Calculated properties

Task: estimate the r²SCAN result for hexagonal lanthanum oxide.
Answer: unit-cell edge length a 3.935 angstrom, cell length c 6.126 angstrom, mass density 6.584 g/cm³, average nearest-neighbor distance ⟨d_NN⟩ 2.438 angstrom and mean separation ⟨d⟩ between lanthanum and its 7 closest neighbors 2.533 angstrom
As measured, La2O3 (P-3m1) has a = 3.937, c = 6.13 Å (hexagonal) and a density of 6.51 g/cm³ (approximate).

Task: estimate the PET-MAD-S 1.6+D3(BJ) (machine-learned potential) result for MgHfF6 (Fm-3m, #225).
Answer: compression modulus 81 GPa

Task: estimate the GGA-PBEsol result for Na2CdZn3AlGaS8 (P1, #1).
Answer: transverse acoustic velocity v_T in polycrystalline form 2.382 km s⁻¹ and Debye temperature (elastic) 285.9 K

Q: What does r²SCAN give for YInSc2Te2 (P4mm, #99) (+1.6% biaxial strain in the (001) plane)?
A: The density of electronic states g(E) within roughly 0.2 eV on either side of the Fermi level is 0.871 states/eV per atom, the strain energy is 3.077 meV/atom and the average of the two in-plane principal stresses (tension taken as positive) is 1.326 GPa.

Q: What does Stillinger-Weber (force field) give for Cd4Hg2S4TeSe (P1, #1) (+4.5% biaxial strain in the (001) plane, other dimensions held)?
A: The strain energy is 43.64 meV/atom and the average of the two in-plane principal stresses (tension taken as positive) is 5.360 GPa.

Q: What does PET-OMat-S (machine-learned potential) give for CuAu2In4 (R-3m)?
A: The Hill-averaged shear modulus G_H is 13.88 GPa, the Young's modulus E in the Hill approximation is 38.84 GPa, the c11 is 74.64 GPa, the c12 is 62.39 GPa, the c13 is 47.41 GPa and the c33 is 119.6 GPa.

Q: What does r²SCAN give for Ga8N5P3 (P3m1, #156)?
A: The lowest zone-centre optic mode frequency (negative when imaginary) is 48.59 cm⁻¹.

Task: estimate the MACE-MPA-0 (machine-learned potential) result for spinel cadmium indate (Fd-3m, #227) (-1.2% biaxial strain in the (111) plane).
Answer: lowest zone-centre optic mode frequency (negative when imaginary) 76.45 cm⁻¹

Task: estimate the GGA-PBEsol result for Zn3CoN (P4/mmm, #123).
Answer: V/N 12.3 Å^3/atom

Q: What does HSE give for NaLi2N9 (C2/m, #12)?
A: The calculated VBM–CBM gap is 5.03 eV.

Q: What does HSE give for PbSiN2 (I-42d, #122) (on the lattice of CaSiN2)?
A: The calculated VBM–CBM gap is 0.91 eV.

Task: estimate the r²SCAN result for Cd4ZnTe5 (R3m, #160).
Answer: calculated VBM–CBM gap 1.14 eV
When Cd0.8Zn0.2Te (alloy, F-43m) is measured, the optical gap is 1.57 eV (300 K, transmission cut-on energy, optical transmission).

Task: estimate the DFT-LDA result for ZrPd2Cu (I4/mmm, #139).
Answer: density of electronic states g(E) within roughly 0.2 eV on either side of the Fermi level 0.373 states/eV per atom and ⟨v_F⟩ 5.356 10⁵ m/s

Q: What does r2SCAN+rVV10 give for BaPd2Ga (R-3m, #166)?
A: The E_form is -0.70 eV atom⁻¹.

Q: What does PBEsol+D3(BJ) give for NaBaBi (F-43m, #216)?
A: The compression modulus is 24 GPa.

Q: What does r2SCAN+D3(BJ)-ATM give for Cs3CuF6 (P-1) (at 2 GPa)?
A: The largest atomic spin magnetic moment is 1.226 μB.